According to r2SCAN shifted to the HSE06 gap+SOC, CaAuScTe3 (#11) has a refractive index at long wavelengths of 3.55, an electronic permittivity of 12.6, a refractive index at 589 nm of 3.98, a birefringence at long wavelengths of 0.685, a birefringence at 589 nm of 0.325 and an onset of direct absorption at 1 per μm of 0.54 eV. At the r2SCAN+rVV10 shifted to the HSE06 gap level, C8H5Cl2NO2S4 (#2) shows a refractive index at long wavelengths of 1.98, an electronic permittivity of 3.91, a refractive index at 589 nm of 2.08, a birefringence at long wavelengths of 0.431, a birefringence at 589 nm of 0.571 and a Abbe number of 9.5. At the r2SCAN shifted to the HSE06 gap level, Rb6MgO4 (#186) shows a refractive index at long wavelengths of 1.77, an electronic permittivity of 3.14, a refractive index at 589 nm of 1.83, a birefringence at long wavelengths of 0.019, a birefringence at 589 nm of 0.025 and an onset of direct absorption at 1 per μm of 3.01 eV. According to r2SCAN+rVV10 shifted to the HSE06 gap, (NH4)2S (Fm-3m) has a refractive index at long wavelengths of 1.73, an electronic permittivity of 2.98, a refractive index at 589 nm of 1.76, a Abbe number of 28, an onset of direct absorption at 1 per μm of 5.01 eV and a computed onset above band gap of 0.48 eV. According to r2SCAN+rVV10 shifted to the HSE06 gap, KCuTe (#194) has a refractive index at long wavelengths of 2.48, an electronic permittivity of 6.16, a refractive index at 589 nm of 2.83, a birefringence at long wavelengths of 0.543, a birefringence at 589 nm of 0.874 and an onset of direct absorption at 1 per μm of 1.77 eV. According to r2SCAN+rVV10 shifted to the HSE06 gap, K2ZnCl4 (#62) has a refractive index at long wavelengths of 1.63, an electronic permittivity of 2.65, a refractive index at 589 nm of 1.65, a birefringence at long wavelengths of 0.023, a birefringence at 589 nm of 0.024 and a Abbe number of 48. Experimentally, PbZrO3 (Pbam) has a refractive index of 2.2 (at 589 nm, greatest principal value) and an electronic permittivity of 4.8. At the r2SCAN shifted to the HSE06 gap level, PbZrO3 (#32) shows a refractive index at long wavelengths of 2.29, an electronic permittivity of 5.23, a refractive index at 589 nm of 2.36, a birefringence at long wavelengths of 0.018, a birefringence at 589 nm of 0.022 and a Abbe number of 23. At the r2SCAN+rVV10 shifted to the HSE06 gap level, Ac2GeAt2 (#166) shows a refractive index at long wavelengths of 3.15, an electronic permittivity of 9.91, a refractive index at 589 nm of 2.50, a birefringence at long wavelengths of 0.526, a birefringence at 589 nm of 0.855 and an onset of direct absorption at 1 per μm of 0.85 eV.